rev-vdW-DF2 predicts that a neutral Pd vacancy (next to 8 Pd and 4 Zr) in ZrPd6Ga (P4/mmm) (32-atom cell) has a DOS within ~0.4 eV of EF of 0.459 states/eV per atom.

hybrid DFT (HSE06) gives B substituting for P (site 1 of 2) in MgPtP (Pmc21) (1 in 8) a DOS within ~0.4 eV of EF of 0.171 states/eV per atom.

rev-vdW-DF2 predicts that Sn on the Te site in PtTe (R-3m) (substituted fraction x = 1/14) has a DOS within ~0.4 eV of EF of 0.454 states/eV per atom.

DFT (r2SCAN) predicts that W2Rh9Zn (P4/mmm) has a DOS within ~0.4 eV of EF of 0.711 states/eV per atom.

GAM gives Tl on the Al site (site 2 of 2) in ordered Sc3In0.25Al0.75 (P4/mmm) (substituted fraction x = 1/6) a DOS within ~0.4 eV of EF of 1.375 states/eV per atom.

hybrid DFT (HSE06) gives Ca2GeIr2Si (P4mm) a DOS within ~0.4 eV of EF of 0.388 states/eV per atom.

vdW-DF-cx predicts that a neutral Nb vacancy (site 2 of 2) in Nb2WMoSe8 (P3m1) (36-atom cell) has a DOS within ~0.4 eV of EF of 0.392 states/eV per atom.

vdW-DF2 gives a neutral Ni vacancy defect (12-fold site) in InNi5P (P4/mmm) (28 atoms/cell) a DOS within ~0.4 eV of EF of 0.436 states/eV per atom.

r2SCAN+rVV10 predicts that a neutral Te vacancy (site 1 of 4) in Sn4S3SeTe4 (P3m1) (36-atom cell) (remark: doubtful: the cells may differ in a second way, such as a distortion that only some of them made, so their differences needn't come from the stated change) has a DOS within ~0.4 eV of EF of 0.222 states/eV per atom.

hybrid DFT (HSE06) gives Cl on the S site (site 4 of 5) in Mo2Re2S5Te3 (Pm) (substituted fraction x = 1/10) a DOS within ~0.4 eV of EF of 0.273 states/eV per atom.

DFT (r2SCAN) predicts that a neutral Pd vacancy defect (site 5 of 5) in CaLa3Pd12 (P4/mmm) (32 atoms/cell) has a DOS within ~0.4 eV of EF of 0.403 states/eV per atom.

DFT-PBEsol gives RhCo5Al6 (P4/mmm) a DOS within ~0.4 eV of EF of 0.469 states/eV per atom.

hybrid DFT (HSE06) predicts that Y on the Bi site in Bi2O2Te (I4/mmm) (substituted fraction x = 1/10) has a DOS within ~0.4 eV of EF of 0.012 states/eV per atom.

DFT (r2SCAN) gives C on the N site in CoMgNNi2 (P2/m) (substituted fraction x = 1/6) a DOS within ~0.4 eV of EF of 0.470 states/eV per atom, a DOS spin polarization near EF of -22.92 %, a net μ_spin per cell of 11.43 μ_B and a maximum local spin moment of 1.540 μ_B.

DFT-PBEsol predicts that In on the Ir site in Ca5Ir3O12 (P-62m) (substituted fraction x = 1/6) has a DOS within ~0.4 eV of EF of 0.565 states/eV per atom.

DFT-PBEsol predicts that Mn on the vanadium site in Si6VW2 (I4/mmm) (substituted fraction x = 1/4) has a DOS within ~0.4 eV of EF of 0.244 states/eV per atom.